Relaxed structures from a DFT study of these cases:
- an O vacancy with added H near the interface of amorphous HfO2 on amorphous InGaZnO4
- an O vacancy near the interface of amorphous HfO2 on amorphous InGaZnO4

They can include metastable forms and reference structures, such as a clean host or a free molecule. Learned potentials proposed many of the starting structures, and made any amorphous part.

A periodic cell (Ga20HHf40In20O159Zn20, charge +1), relaxed in r2SCAN:
260
Lattice="11 0 0 0 11 0 0 0 26.3517" pbc="T T T"
O 7.806 1.034 0.029
O 6.027 8.38 0.111
In 1.699 9.297 0.234
O 5.14 0.064 0.436
O 4.345 5.701 0.442
Ga 0.844 4.333 0.715
O 3.42 8.259 0.673
In 9.45 2.19 0.875
O 10.338 5.584 0.898
Zn 5.221 2.004 0.996
O 0.214 7.949 1.11
O 7.601 9.786 1.526
Zn 6.989 7.557 1.638
O 7.171 5.464 1.74
In 4.827 9.574 1.829
O 0.741 10.294 1.842
In 1.867 1.05 1.913
In 9.687 9.603 1.87
O 0.747 2.854 1.979
O 1.827 5.37 1.98
Zn 7.256 0.602 2.082
O 3.65 2.161 2.188
In 3.634 6.605 2.231
O 6.63 2.442 2.308
Ga 8.983 5.538 2.294
O 8.811 7.5 2.3
Ga 0.657 6.782 2.48
O 9.262 0.853 2.606
O 9.22 3.675 2.666
O 5.352 7.77 2.795
O 3.2 10.456 2.828
Zn 2.963 3.779 2.915
Zn 6.188 4.213 2.946
O 1.986 7.836 3.152
O 5.847 10.884 3.412
O 4.495 4.917 3.472
O 10.461 5.953 3.65
Ga 1.616 9.632 3.594
Zn 4.222 0.949 3.714
Zn 8.139 2.466 3.84
In 0.125 3.874 3.781
O 10.361 9.347 3.936
O 1.258 0.647 4.081
O 7.694 6.055 4.519
In 9.155 7.663 4.536
In 10.228 0.443 4.601
O 2.015 4.029 4.6
In 5.819 7.23 4.762
Ga 6.86 10.437 4.859
O 6.765 3.366 4.956
O 3.706 6.872 4.997
O 7.319 8.709 4.974
O 8.193 0.764 5.19
O 10.292 2.666 5.212
O 3.78 1.77 5.392
O 2.113 9.483 5.452
In 3.648 4.861 5.578
Ga 7.316 4.863 5.883
In 2.068 0.672 6.097
Zn 5.478 2.204 6.05
Ga 3.045 8.072 6.177
O 5.68 5.642 6.337
O 6.037 0.144 6.36
O 10.011 7.586 6.455
O 0.044 10.833 6.495
O 4.799 8.558 6.732
Zn 0.452 8.887 6.769
Ga 10.747 3.136 6.946
Ga 7.832 1.051 7.088
O 8.476 4.929 7.303
O 0.23 4.843 7.415
Ga 9.888 6.135 7.532
O 1.88 7.52 7.466
Ga 4.941 10.221 7.513
O 6.562 2.342 7.627
O 3.316 4.531 7.628
O 1.105 1.999 7.66
O 9.316 2.203 7.724
Zn 5.633 7.057 7.699
O 3.22 10.837 7.751
O 8.6 10.61 7.947
Zn 1.832 5.726 8.256
In 10.481 0.493 8.454
O 7.281 7.415 8.614
In 7.886 3.489 8.902
O 0.709 9.68 8.851
Zn 2.277 2.435 9.083
Ga 4.491 4.565 9.103
O 5.813 10.457 9.099
O 4.578 6.515 9.249
In 7.669 9.323 9.222
O 10.405 6.775 9.278
Ga 2.483 10.133 9.313
Zn 5.707 1.482 9.555
O 4.141 2.747 9.558
O 6.282 4.619 9.67
O 7.565 1.688 9.975
Ga 0.008 8.415 10.008
O 9.464 4.032 10.12
O 3.737 9.01 10.068
O 2.404 5.677 10.243
O 2.233 0.59 10.382
In 6.442 6.641 10.424
O 10.331 1.025 10.498
O 9.392 9.137 10.545
Ga 3.329 7.25 10.599
Ga 9.795 5.729 10.687
O 1.689 3.121 10.886
O 1.438 8.121 11.142
O 6.666 8.819 11.109
Ga 5.099 9.938 11.097
O 5.188 0.766 11.376
In 10.707 2.975 11.405
In 8.432 0.812 11.525
O 8.292 6.411 11.479
In 3.537 1.987 11.626
Zn 0.847 0.249 11.708
Ga 2.059 4.78 11.885
O 0.038 5.153 11.909
O 4.758 6.758 11.936
O 3.798 4.021 12.21
In 8.626 8.496 12.41
O 4.461 9.472 12.784
O 0.101 9.882 12.79
Ga 5.128 5.091 12.852
O 10.689 1.618 13.032
O 7.73 2.171 13.047
Ga 0.993 8.248 12.977
Zn 7.583 5.442 13.146
O 8.191 10.525 13.116
O 2.505 0.992 13.227
H 8.262 2.947 13.308
O 2.001 6.453 13.289
O 10.359 7.377 13.392
Zn 5.564 8.077 13.43
O 1.281 3.889 13.564
O 7.391 7.487 13.762
O 9.181 4.638 14.013
Hf 0.049 5.557 14.047
Zn 3.332 10.323 13.994
Zn 10.023 10.905 14.018
Hf 1.24 2.099 14.371
O 1.97 8.672 14.582
O 4.385 5.35 14.695
Hf 7.161 1.147 14.798
O 5.262 2.225 15.068
Hf 3.021 6.867 15.108
O 4.732 8.058 15.257
Zn 8.328 7.13 15.404
O 0.608 0.2 15.521
O 8.857 0.473 15.574
O 7.596 2.945 15.638
Hf 5.801 4.161 15.579
O 10.722 2.797 15.696
O 1.475 5.616 15.765
O 5.936 10.835 15.757
O 2.615 2.491 15.873
O 9.974 6.119 15.938
O 3.297 10.591 15.924
O 7.179 5.583 16.036
Hf 9.091 4.241 16.193
Hf 4.31 1.212 16.542
Hf 1.477 9.585 16.51
O 7.656 8.465 16.64
Hf 5.737 9.018 16.712
Hf 10.268 1.131 16.855
O 2.455 7.719 17.031
O 10.818 8.301 17.086
O 5.237 4.198 17.413
Hf 1.725 3.381 17.459
Hf 0.574 6.438 17.455
O 10.829 4.303 17.564
O 5.18 7.361 17.896
O 5.657 1.411 18.024
O 8.256 4.528 18.003
O 10.271 10.541 18.041
Hf 6.647 5.948 18.234
Hf 9.029 8.816 18.178
O 2.2 10.21 18.228
O 0.848 1.809 18.297
O 9.182 2.011 18.311
O 3.284 2.272 18.325
O 2.069 5.168 18.516
O 4.973 9.858 18.472
O 7.825 10.358 18.735
O 8.04 7.168 19.034
Hf 3.485 8.411 18.984
Hf 5.064 3.116 19.212
Hf 9.749 3.838 19.297
O 10.515 6.033 19.285
O 1.551 7.719 19.583
Hf 9.431 0.493 19.738
Hf 2.404 0.734 19.657
Hf 6.16 0.179 19.788
O 5.745 5.132 19.772
O 9.881 8.709 20.039
O 6.714 2.39 20.151
O 4.397 1.195 20.354
Hf 1.334 5.733 20.38
O 8.535 4.792 20.547
O 0.349 0.143 20.555
O 0.439 3.946 20.615
O 4.148 7.496 20.618
O 2.863 9.858 20.551
O 9.546 2.281 20.803
O 3.994 3.764 20.821
Hf 9.19 6.721 20.883
Hf 0.688 9.069 21.026
O 7.95 0.213 21.06
O 2.139 1.905 21.335
O 5.863 9.84 21.408
Hf 4.59 5.636 21.644
Hf 7.452 3.455 21.706
O 0.112 6.961 21.719
O 7.778 7.788 21.811
Hf 0.282 2.224 21.89
O 2.466 5.883 22.009
Hf 4.006 2.268 22.325
O 6.454 5.125 22.306
Hf 4.08 9.156 22.255
Hf 7.805 9.727 22.43
O 9.99 9.502 22.545
O 1.988 8.644 22.565
O 3.936 0.149 22.813
O 6.044 2.366 22.829
O 8.93 5.678 22.864
O 5.008 7.333 23.062
O 4.078 4.245 23.236
O 8.573 2.909 23.297
O 0.511 0.795 23.429
O 0.315 3.392 23.497
Hf 7.195 6.67 23.537
Hf 1.462 6.926 23.483
O 8.45 0.029 24.029
O 7.178 8.695 24.118
O 3.145 2.038 24.243
Hf 9.604 4.417 24.368
Hf 10.331 10.377 24.376
O 6.055 0.259 24.522
O 3.888 9.219 24.491
Hf 7.158 2.009 24.61
O 0.033 5.995 24.619
O 2.902 6.33 24.711
Hf 4.056 0.199 24.854
O 5.842 5.805 24.885
O 0.562 8.593 24.878
Hf 1.127 2.028 25
Hf 3.969 4.344 25.208
O 8.431 6.283 25.277
Hf 4.545 7.402 25.339
O 5.48 2.969 25.661
O 8.171 3.583 25.672
Hf 7.224 10.011 25.784
O 10.719 0.778 25.899
O 10.695 3.335 25.915
Hf 10.104 7.25 25.903
O 9.249 9.21 25.907
O 2.216 3.661 25.985
O 2.323 0.37 26.098
Zn 6.919 4.961 26.265

A periodic cell (Ga20HHf40In20O159Zn20, charge +1), relaxed in r2SCAN:
260
Lattice="11 0 0 0 11 0 0 0 26.3517" pbc="T T T"
O 7.803 1.047 0.029
O 6.017 8.396 0.125
In 1.687 9.317 0.246
O 5.13 0.077 0.44
O 4.332 5.718 0.445
Ga 0.839 4.351 0.722
O 3.405 8.271 0.679
In 9.439 2.204 0.874
O 10.332 5.605 0.885
Zn 5.207 2.02 0.998
O 0.192 7.968 1.123
O 7.592 9.803 1.533
O 7.154 5.473 1.744
Zn 6.961 7.558 1.655
In 4.816 9.584 1.834
In 1.851 1.061 1.92
In 9.671 9.607 1.884
O 0.722 10.308 1.853
O 0.751 2.872 1.988
O 1.805 5.385 2.002
Zn 7.241 0.618 2.087
O 3.637 2.17 2.197
In 3.62 6.606 2.237
O 6.63 2.459 2.284
Ga 8.975 5.552 2.265
O 8.782 7.506 2.323
Ga 0.64 6.806 2.497
O 9.249 0.876 2.617
O 9.216 3.694 2.64
O 5.324 7.779 2.818
O 3.184 10.464 2.829
Zn 2.949 3.782 2.941
Zn 6.174 4.218 2.959
O 1.973 7.851 3.168
O 5.827 10.9 3.412
O 4.473 4.922 3.485
Ga 1.607 9.648 3.607
Zn 4.195 0.953 3.721
O 10.435 5.966 3.653
Zn 8.152 2.475 3.828
In 0.107 3.893 3.774
O 10.331 9.347 3.951
O 1.243 0.642 4.098
In 10.207 0.441 4.613
O 1.989 4.024 4.629
O 7.631 6.077 4.578
In 9.114 7.665 4.557
In 5.776 7.228 4.793
O 6.75 3.381 4.9
Ga 6.835 10.444 4.864
O 3.67 6.841 5.028
O 7.28 8.714 4.986
O 8.168 0.765 5.194
O 10.243 2.678 5.182
O 3.745 1.786 5.397
O 2.11 9.488 5.467
In 3.611 4.838 5.624
Ga 7.267 4.841 5.904
Zn 5.475 2.199 5.985
In 2.054 0.66 6.127
Ga 3.013 8.06 6.188
O 5.981 0.149 6.348
O 5.617 5.577 6.402
O 9.992 7.579 6.474
O 0.029 10.841 6.509
O 4.777 8.525 6.733
Zn 0.419 8.897 6.787
Ga 10.729 3.129 6.91
Ga 7.813 1.055 7.093
O 8.469 4.915 7.293
O 0.221 4.825 7.421
O 6.574 2.409 7.528
Ga 9.874 6.122 7.545
O 1.845 7.526 7.476
Ga 4.896 10.199 7.498
O 1.099 2.018 7.629
O 9.324 2.196 7.719
O 3.236 4.498 7.726
Zn 5.642 7.056 7.729
O 3.186 10.826 7.81
O 8.587 10.586 7.893
Zn 1.768 5.792 8.341
In 10.444 0.48 8.473
O 7.305 7.391 8.607
Zn 2.319 2.882 8.799
In 7.905 3.487 8.876
O 0.683 9.667 8.854
Ga 4.575 4.555 9.133
O 5.805 10.424 9.052
In 7.679 9.316 9.207
O 4.628 6.466 9.284
O 10.454 6.678 9.303
Zn 5.652 1.439 9.435
Ga 2.453 10.098 9.377
O 4.155 2.723 9.475
O 6.34 4.59 9.728
O 7.519 1.618 9.773
Ga 0.005 8.352 9.988
O 3.76 8.952 10.024
O 9.379 3.974 10.246
O 2.379 5.74 10.281
O 10.17 0.984 10.521
In 6.553 6.631 10.473
O 9.4 9.093 10.497
O 2.165 0.365 10.649
Ga 3.42 7.223 10.638
O 1.701 3.122 10.729
Ga 9.785 5.684 10.765
O 6.685 8.849 11.084
Ga 5.101 9.914 11.059
O 1.413 8.179 11.166
O 5.203 0.749 11.299
In 10.75 2.877 11.378
In 8.117 0.924 11.507
In 3.459 1.916 11.472
O 8.344 6.451 11.535
Zn 0.562 0.026 11.624
Ga 2.084 4.743 11.868
O 0.067 5.048 11.929
O 4.872 6.697 11.954
O 3.832 3.983 12.094
In 8.733 8.525 12.426
O 4.425 9.403 12.72
Ga 5.175 5.001 12.821
O 10.852 9.716 12.829
O 10.966 1.511 13.004
O 7.617 2.293 12.989
Ga 0.978 8.178 12.995
Zn 7.585 4.259 13.097
O 8.139 10.69 13.145
O 2.047 6.431 13.274
O 2.966 1.179 13.44
O 10.408 7.241 13.438
Zn 5.635 8.095 13.393
O 1.412 3.846 13.547
O 7.449 7.883 13.86
Zn 3.444 10.303 14.009
Zn 10.024 10.983 14.001
O 9.27 4.499 14.094
Hf 0.076 5.453 14.062
H 4.436 2.114 14.266
Hf 1.413 2.068 14.373
O 4.394 5.341 14.64
O 1.979 8.681 14.554
Hf 7.262 1.161 14.659
O 5.163 2.238 14.921
Hf 3.034 6.865 15.073
O 4.74 8.046 15.225
Zn 8.33 7.1 15.311
O 0.702 0.194 15.514
O 8.955 0.634 15.532
O 7.489 2.979 15.63
Hf 5.801 4.252 15.616
O 5.983 10.922 15.726
O 10.952 2.824 15.761
O 1.494 5.591 15.767
O 2.741 2.459 15.935
O 7.138 5.642 16.047
O 9.947 6.077 15.972
O 3.386 10.496 15.963
Hf 9.102 4.199 16.216
Hf 1.494 9.553 16.506
Hf 4.333 1.133 16.633
Hf 5.745 9.05 16.648
O 7.645 8.433 16.679
Hf 10.386 1.145 16.861
O 2.46 7.71 17.017
O 10.822 8.298 17.075
Hf 1.725 3.388 17.437
O 5.186 4.243 17.426
Hf 0.56 6.428 17.437
O 10.82 4.309 17.593
O 5.184 7.44 17.903
O 5.704 1.478 18.028
O 8.233 4.558 18.002
O 10.28 10.548 18.021
Hf 6.655 6.017 18.242
Hf 9.026 8.827 18.167
O 2.192 10.234 18.221
O 0.879 1.815 18.322
O 9.223 2.047 18.262
O 3.298 2.266 18.356
O 4.96 9.96 18.393
O 2.059 5.164 18.513
O 7.84 10.388 18.73
Hf 3.502 8.453 18.97
O 8.043 7.199 19.07
Hf 5.066 3.16 19.222
Hf 9.737 3.868 19.308
O 10.517 6.061 19.287
O 1.574 7.744 19.584
Hf 9.438 0.517 19.712
Hf 2.412 0.759 19.671
Hf 6.18 0.221 19.795
O 5.737 5.185 19.769
O 9.889 8.733 20.036
O 6.725 2.433 20.16
O 4.42 1.225 20.367
Hf 1.336 5.755 20.37
O 2.882 9.888 20.544
O 0.347 0.162 20.552
O 0.426 3.977 20.633
O 8.527 4.827 20.552
O 4.165 7.544 20.612
O 9.549 2.3 20.783
O 3.998 3.796 20.828
Hf 9.194 6.751 20.894
Hf 0.695 9.088 21.012
O 7.966 0.238 21.052
O 2.139 1.931 21.344
O 5.87 9.872 21.394
Hf 4.591 5.676 21.642
Hf 7.454 3.493 21.721
O 0.119 6.989 21.719
O 7.78 7.812 21.823
Hf 0.278 2.246 21.89
O 2.472 5.918 21.998
Hf 4.01 2.296 22.332
O 6.448 5.155 22.313
Hf 4.085 9.182 22.251
Hf 7.813 9.754 22.43
O 1.993 8.675 22.56
O 9.982 9.521 22.553
O 3.938 0.173 22.817
O 6.048 2.394 22.838
O 8.924 5.694 22.869
O 5.006 7.358 23.062
O 4.074 4.27 23.238
O 8.584 2.925 23.295
O 0.508 0.816 23.431
O 0.316 3.41 23.501
Hf 7.192 6.696 23.547
Hf 1.464 6.956 23.478
O 8.446 0.06 24.027
O 7.17 8.725 24.12
O 3.148 2.062 24.253
Hf 9.606 4.439 24.372
Hf 10.327 10.4 24.379
O 6.049 0.283 24.529
O 3.886 9.238 24.494
Hf 7.165 2.023 24.609
O 0.033 6.02 24.61
O 2.898 6.35 24.708
Hf 4.05 0.216 24.86
O 5.837 5.832 24.892
O 0.562 8.617 24.882
Hf 1.124 2.049 25.003
Hf 3.961 4.361 25.208
O 8.429 6.309 25.279
Hf 4.535 7.422 25.345
O 5.481 3 25.67
O 8.168 3.603 25.668
Hf 7.215 10.029 25.791
O 10.714 0.8 25.902
O 10.692 3.352 25.922
Hf 10.102 7.273 25.895
O 9.242 9.231 25.906
O 2.209 3.683 25.99
O 2.315 0.386 26.104
Zn 6.89 4.954 26.272

A periodic cell (Ga20HHf40In20O159Zn20, charge +3), relaxed in HSE06:
260
Lattice="11 0 0 0 11 0 0 0 26.3517" pbc="T T T"
O 7.875 1.02 0.066
O 6.073 8.379 0.105
In 1.736 9.29 0.261
O 4.389 5.714 0.425
O 5.208 0.055 0.467
Ga 0.872 4.349 0.728
O 3.453 8.26 0.677
O 10.349 5.571 0.8
In 9.489 2.139 0.904
Zn 5.256 1.996 1.024
O 0.21 7.936 1.13
O 7.667 9.749 1.522
Zn 6.995 7.501 1.613
O 7.215 5.42 1.674
In 4.847 9.552 1.826
In 1.896 1.027 1.921
O 1.852 5.425 1.947
In 9.712 9.53 1.869
O 0.754 10.279 1.853
O 0.888 2.898 2.045
Zn 7.292 0.56 2.079
O 3.672 2.123 2.2
Ga 9.034 5.492 2.187
In 3.671 6.591 2.211
O 8.8 7.427 2.328
O 6.662 2.394 2.386
Ga 0.688 6.795 2.509
O 9.277 0.839 2.646
O 9.263 3.649 2.628
Zn 2.876 3.751 2.826
O 5.381 7.743 2.792
O 3.211 10.439 2.816
Zn 6.233 4.197 2.861
O 2.011 7.84 3.174
O 4.513 4.807 3.369
O 5.856 10.832 3.391
O 10.478 5.91 3.613
Ga 1.623 9.638 3.552
Zn 4.239 0.926 3.708
In 0.111 3.841 3.81
Zn 8.162 2.461 3.87
O 10.334 9.27 3.931
O 1.224 0.622 4.096
In 9.124 7.574 4.507
In 10.199 0.349 4.578
O 2.002 4.072 4.587
O 7.651 5.979 4.613
In 5.847 7.192 4.771
Ga 6.85 10.361 4.825
O 3.764 6.776 4.868
O 7.32 8.646 4.998
O 6.777 3.276 5.084
O 8.179 0.65 5.223
O 10.185 2.591 5.157
O 3.761 1.7 5.409
In 3.798 4.725 5.388
O 2.086 9.479 5.399
Ga 3.004 8.011 5.935
Ga 7.245 4.808 5.977
In 2.031 0.603 6.084
Zn 5.481 2.094 6.058
O 5.991 0.037 6.324
O 5.608 5.594 6.383
O 9.909 7.483 6.461
O 10.954 10.733 6.502
O 4.694 8.464 6.686
Zn 0.383 8.799 6.685
Ga 10.621 2.945 6.901
Ga 7.769 0.909 7.068
O 1.798 7.37 7.151
O 0.056 4.687 7.252
O 3.285 4.373 7.417
Zn 1.758 5.515 7.368
Ga 4.854 10.129 7.449
O 8.34 4.867 7.462
Ga 9.789 6.027 7.518
O 1 1.879 7.606
O 6.511 2.159 7.723
O 3.139 10.724 7.739
O 9.218 2.089 7.777
Zn 5.254 6.954 7.787
O 8.481 10.538 8.066
In 10.415 0.318 8.482
O 6.824 7.362 8.813
O 0.696 9.498 8.809
In 7.865 3.329 8.977
Ga 4.35 4.387 8.958
O 5.693 10.393 9.042
Zn 2.109 2.19 9.093
In 7.547 9.175 9.224
O 4.157 6.265 9.276
O 10.299 6.573 9.257
Ga 2.449 9.988 9.317
Zn 5.548 1.365 9.384
O 3.959 2.661 9.506
O 6.124 4.446 9.556
Ga 10.961 8.229 9.938
O 3.732 8.915 10.142
O 2.18 0.49 10.302
O 7.219 1.867 10.364
O 10.028 0.872 10.465
In 6.318 6.269 10.49
O 9.372 8.956 10.496
O 9.136 3.911 10.556
Ga 9.568 5.674 10.714
Ga 3.222 7.158 10.699
O 1.504 2.824 10.914
O 1.419 7.848 11.012
O 6.882 9.528 11.216
Ga 5.021 9.971 11.17
O 2.872 5.368 11.318
In 8.223 0.338 11.358
O 5.067 0.81 11.359
O 8.13 6.51 11.412
Zn 0.64 0.664 11.542
In 3.373 1.929 11.596
Ga 1.413 4.401 11.744
O 10.901 5.377 11.929
Zn 6.223 2.53 11.978
O 4.896 6.737 11.973
In 9.539 3.052 12.424
In 8.557 8.406 12.401
O 4.651 3.482 12.453
O 0.522 10.064 12.619
Ga 4.069 5.197 12.748
O 4.368 9.451 12.817
Ga 1.042 8.377 12.903
O 7.794 1.986 12.983
O 10.893 1.716 13.249
O 8.494 10.467 13.223
O 2.722 1.064 13.372
O 10.337 7.622 13.38
O 1.928 6.841 13.487
Zn 5.471 8.065 13.491
O 1.47 4.057 13.58
O 7.285 7.636 13.826
O 9.633 4.347 14.025
H 6.982 5.659 13.988
Hf 0.079 5.807 14.039
Zn 10.425 10.796 13.979
Zn 3.273 10.336 14.141
O 6.892 4.764 14.364
Hf 1.571 2.23 14.49
O 4.032 5.456 14.579
Hf 7.685 0.914 14.795
O 1.842 8.961 14.841
O 5.936 2.371 15.343
Hf 2.827 7.215 15.335
O 4.697 7.991 15.297
Zn 8.313 7.627 15.361
Hf 5.218 4.209 15.644
O 9.279 10.995 15.576
O 0.91 0.428 15.651
O 3.278 2.655 15.708
O 9.619 6.237 15.651
O 8.708 2.41 15.776
Hf 8.557 4.402 15.768
O 1.247 5.875 15.781
O 6.363 10.857 15.821
O 3.86 10.526 16.036
O 0.654 2.917 16.215
Hf 4.727 1.237 16.608
Hf 10.293 1.371 16.728
Hf 5.505 9.216 16.693
O 6.848 5.069 16.843
Hf 1.191 9.692 16.811
O 7.419 8.299 16.9
O 10.631 8.202 17.143
O 2.46 8.029 17.184
Hf 0.001 6.19 17.34
O 9.789 4.516 17.437
Hf 2.218 3.359 17.49
O 4.378 4.162 17.473
O 10.519 10.662 17.881
O 5.003 7.584 17.974
O 5.972 1.61 18.118
O 3.461 1.923 18.234
Hf 8.995 8.936 18.238
Hf 6.527 6.412 18.337
O 2.204 10.358 18.349
O 9.415 1.979 18.427
O 1.627 5.124 18.366
O 5.044 10.091 18.507
O 7.947 10.545 18.694
O 1.05 2.36 18.818
Hf 3.442 8.641 19.075
O 8.158 7.248 19.165
Hf 5.164 3.199 19.261
Hf 10.181 3.675 19.344
O 10.546 6.097 19.343
O 5.734 5.26 19.659
Hf 9.651 0.445 19.784
Hf 2.534 0.849 19.783
O 1.615 7.892 19.768
Hf 6.335 0.335 19.854
O 9.938 9.165 19.999
O 8.621 4.637 20.218
O 6.811 2.533 20.265
Hf 1.368 5.906 20.343
O 4.553 1.346 20.426
O 4.225 7.603 20.649
O 0.547 0.231 20.655
O 3.021 9.997 20.653
O 4.039 3.854 20.795
O 9.759 2.258 20.861
O 0.478 4.145 20.878
Hf 9.226 6.488 20.929
O 8.099 0.256 21.072
Hf 0.719 9.186 21.15
O 6.015 9.888 21.44
O 2.297 2 21.49
Hf 4.622 5.724 21.631
O 0.103 7.016 21.716
Hf 7.675 3.561 21.768
O 8.003 7.757 21.871
Hf 0.434 2.28 22.001
O 2.518 5.96 21.971
O 6.522 5.216 22.177
Hf 4.199 9.224 22.284
Hf 4.157 2.354 22.381
Hf 7.928 9.727 22.418
O 2.077 8.688 22.612
O 10.117 9.551 22.598
O 8.922 5.364 22.703
O 4.071 0.226 22.862
O 6.218 2.493 22.905
O 5.098 7.353 23.074
O 4.16 4.305 23.223
O 8.777 2.822 23.335
O 0.616 0.815 23.51
Hf 7.221 6.677 23.526
Hf 1.541 6.951 23.465
O 0.466 3.404 23.631
O 8.515 0.04 24.047
O 7.231 8.718 24.09
O 3.3 2.117 24.342
Hf 9.7 4.382 24.416
Hf 10.403 10.411 24.438
O 3.993 9.244 24.497
O 6.131 0.302 24.569
Hf 7.319 1.978 24.592
O 0.088 6.013 24.55
O 2.959 6.339 24.698
Hf 4.141 0.219 24.89
O 5.906 5.82 24.877
O 0.626 8.612 24.913
Hf 1.226 2.03 25.076
O 8.553 6.289 25.098
Hf 3.993 4.34 25.2
Hf 4.599 7.404 25.335
O 8.239 3.578 25.658
O 5.564 3.075 25.773
Hf 10.167 7.258 25.845
Hf 7.273 10 25.784
O 9.296 9.196 25.894
O 10.797 0.766 25.969
O 10.743 3.282 25.989
O 2.257 3.689 26.031
O 2.387 0.356 26.127
Zn 6.812 4.774 26.254
